Computed values

r2SCAN+rVV10 gives a surface As atom (bonded to H and 3 In; 0.3 Å below the adsorbate-free surface's top heavy atom) beside the adsorbed product of the step N2H4 → NHNH2* + H* (N2H4 dissociates at a bond to H) on clean InAs(110) (adsorption density 0.64 nm⁻²) (remark: the product may have lower forms) a bond length d(As-H) of 1.52 Å, a shortest As–In bond of 2.66 Å and a longest As–In bond of 2.83 Å.